Computed values

Formula; Functional; Remark; Result
neodymium monotelluride (100) [Fm-3m] on top of silver molybdate (110) [Fd-3m]; r²SCAN+rVV10; this method failed a lab check: work of separation; work of interfacial separation 1.97 J/m^2
pentatungsten trisilicide (110) [I4/mcm]/PrCuS2(001) [P2_1/c] interface; r²SCAN+rVV10 with HSE06 band edges; "this method failed a lab check: a barrier's change between two metals on one substrate; 4f levels left out"; "n-type SBH 0.68 eV; p-type SBH 1.38 eV"
cobalt disulfide (100) [Pa-3] on top of zirconium oxysulfide (100) [P2_13]; r²SCAN+rVV10; this method failed a lab check: work of separation; work of interfacial separation 1.54 J/m^2
In0.375Ga0.625As0.125P0.875/Al0.8125Ga0.1875As0.5625P0.4375 on GaAs(001); HSE06+SOC; -; "conduction band lineup (Al0.8125Ga0.1875As0.5625P0.4375 measured from In0.375Ga0.625As0.125P0.875) -0.146 eV; valence band lineup (In0.375Ga0.625As0.125P0.875 measured from Al0.8125Ga0.1875As0.5625P0.4375) 0.214 eV; computed Eg(In0.375Ga0.625As0.125P0.875) 1.828 eV; computed Eg(Al0.8125Ga0.1875As0.5625P0.4375) 1.895 eV"
TaNi3(001) [Pmmn]/rhodium trifluoride (0001) [R-3c] interface; r²SCAN+rVV10 with HSE06 band edges; this method failed a lab check: a barrier's change between two metals on one substrate; "n-type SBH 1.24 eV; p-type SBH 1.96 eV"
zinc tin arsenide (100) [I-42d] on top of beryllium selenide (100) [F-43m]; r²SCAN+rVV10; -; "work of interfacial separation 0.86 J/m^2; shortest film–substrate distance 2.21 Å; potential step due to the interface dipole -1.10 eV"
F-43m InAs(110) on I-42d AgAlTe2(110); r²SCAN+rVV10; not checked against measurements; "valence band lineup (InAs measured from AgAlTe2) 0.05 eV; conduction band lineup (InAs measured from AgAlTe2) -1.50 eV"
amorphous Si0.9Ba0.1O1.9/4H-SiC; DFT-r2SCAN; a learned potential made the glass; "volumetric mass density of the gate dielectric 2.649 g/cc; insulator ε∞ 2.272"
Ti2AlN(0001) [P6_3/mmc] on top of thallium bismuth telluride (0001) [R-3m]; r²SCAN+rVV10; -; "shortest film–substrate distance 2.71 Å; potential step due to the interface dipole 1.17 eV"
Ti3AlN(110) [Pm-3m] on top of niobium(110) [Im-3m]; r²SCAN+rVV10; -; "work of interfacial separation 4.38 J/m^2; shortest film–substrate distance 2.58 Å; ΔΦ (Ti3AlN relative to Nb) -0.59 eV"
indium oxide (0001) (corundum structure) covered by copper(001); r²SCAN+rVV10; this method failed a lab check: a work of adhesion's change between two substrates; "work of separation (WoS) 1.46 J/m^2; adhesion energy Wad (capped at twice the metal's surface energy) 1.46 J/m^2; equilibrium contact angle 106 deg"
chromium sulfide bromide (001) [Pmmn]/cadmium diphosphide (010) [Pna2_1] stack; r²SCAN+rVV10 with HSE06 band edges; -; "valence band lineup (CrSBr measured from CdP2) -0.90 eV; conduction band lineup (CrSBr measured from CdP2) -1.28 eV"